Calculated properties

1. Ga2AlAs3 (11-20) (space group P3m1, No. 156), 8.0 Å film: DFT (PBEsol) surface energy 0.72 J/m2
2. SnSSe (space group C2/m): PET-OMAD-S+D3(BJ) (machine-learned potential) volume 22.3 Å³/atom